trigonal Ga2SiTe (space group P3m1, #156) (under biaxial strain of -1% in the (0001) plane) was studied in PBE+D3(BJ) (remark: without LO-TO splitting), where its highest-frequency Γ mode without LO–TO splitting equals 397 cm⁻¹.

tetragonal ordered Zn0.5Hg0.5Te (space group P-4m2, #115) (+1.5% biaxial strain parallel to (001), zero out-of-plane strain) was studied in Stillinger-Weber (force field), where its strain energy per atom equals 4.629 meV per atom and its average in-plane stress (tensile positive) equals 1.550 GPa.

hcp aluminum (space group P6_3/mmc, #194) was studied in DFT (PBEsol) (remark: without LO-TO splitting), where its highest-frequency Γ mode without LO–TO splitting equals 319 cm⁻¹.

monoclinic N8Si5Zr (space group Pm, #6) (under biaxial strain of +3% in the (010) plane) was studied in HSE06@PBE, where its computed minimum vertical band gap equals 3.393 eV.

Within PBE+U, rhombohedral Mn6NaO8Y (space group R3, #146) is found to have a volume per atom of 12.9 Å³ per atom.

monoclinic Cs6S6SnZn (space group Cm, #8) (under biaxial strain of +2.4% in the (100) plane) was studied in HSE06@PBE, where its computed band gap equals 3.07 eV.

trigonal GaGe2ScTe5 (space group P3m1, #156) was studied in r2SCAN meta-GGA (remark: doubtful: it includes the strain energy of another functional's geometry), where its E_form equals -0.45 eV/atom.

Within DFT (PBEsol), trigonal ordered In0.5Ga0.5P0.5Sb0.5 (space group P3m1, #156) (under biaxial strain of -1% in the (0001) plane) is found to have a volume per atom of 26.6 Å³ per atom.

Within DFT (PBE), a sheet of VSn2PtS8 (-1.6% biaxial strain in its plane) is found to have a computed band gap of 0.00 eV.

orthorhombic NiPdSi2 (space group Pmn2_1, #31) (uniaxial strain ∥ [001]: +0.5%) was studied in r2SCAN meta-GGA (remark: doubtful: the average over energy may be far from the value at the Fermi level itself, and can even change the other way), where its electronic DOS in a window of about ±0.2 eV centered on the Fermi energy equals 0.278 states/eV per atom.

rhombohedral BiLa2O6Ti (space group R3, #146) was studied in CHGNet 0.3.0 (machine-learned potential), where its Hill-averaged shear modulus GH equals 15.39 GPa, its E_VRH equals 43.32 GPa, its C11 equals 127.7 GPa, its C12 equals 90.32 GPa, its C13 equals 55.52 GPa and its C33 equals 81.83 GPa.

Within DFT (PBEsol), CdMnSe2 (space group R-3m) (+1.5% uniaxial strain along [0001]) is found to have a computed band gap of 0.00 eV.

orthorhombic IrNiSi (space group Amm2, #38) was studied in MACE-MPA-0 (machine-learned potential), where its E_form equals -0.47 eV/atom.

orthorhombic Ge3Si11 (space group Imm2, #44) (under 6 GPa) was studied in GFN1-xTB (tight binding) (remark: doubtful: the gap is so narrow that the bands may be inverted), where its harmonic average of the effective mass of holes over crystal directions equals 0.278 m_0.

Within r2SCAN meta-GGA, tetragonal ordered CdS0.4Se0.4Te0.2 (space group I-4m2, #119) (remark: doubtful: it includes the strain energy of another functional's geometry) is found to have an E_form of -0.71 eV/atom.

tetragonal GeO2Pt (space group P4mm, #99) was studied in rev-vdW-DF2 (remark: doubtful), where its harmonic average of the effective mass of holes over crystal directions equals 1.249 m_0.

trigonal ordered Ta2.5Nb2.5N6 (space group P321, #150) (at the lattice parameters of Ta5V5N12) was studied in r2SCAN+rVV10, where its electronic DOS in a window of about ±0.4 eV centered on the Fermi energy equals 0.254 states/eV per atom.

Within AM05, cubic AlNi2W (space group Fm-3m, #225) (under 16 GPa) is found to have an electronic DOS in a window of about ±0.2 eV centered on the Fermi energy of 0.609 states/eV per atom.

Within PET-OMat-S (machine-learned potential), monoclinic ordered Zr0.25Ti0.75Si0.75Ge0.25 (space group Pm, #6) (under biaxial strain of -2.25% in the (001) plane) is found to have a volume per atom of 15.6 Å³ per atom.

rhombohedral Al3In2N7Sc2 (space group R3m, #160) (under biaxial strain of -1.5% in the (0001) plane) was studied in DFT (PBEsol), where its (0001) out-of-plane strain equals 0.603 %.

Within optB88-vdW, trigonal C5Pb (space group P3m1, #156) is found to have a volume per atom of 9.8 Å³ per atom.

monoclinic ordered Hg0.125Zn0.875Te (space group Pm, #6) was studied in r2SCAN meta-GGA, where its shortest Zn–neighbor distance in the first coordination shell equals 2.619 angstrom and its longest center-to-vertex distance in the Zn coordination polyhedron equals 2.670 angstrom.

trigonal AlGa2P3 (space group P3m1, #156) was studied in DFT (PBE), where its volume per atom equals 20.9 Å³ per atom.

Within DFT (PBE), monoclinic BaO6PbTi2 (space group Pm, #6) (under biaxial strain of -1% in the (001) plane) is found to have a harmonic average of the effective mass of holes over crystal directions of 0.602 m_0.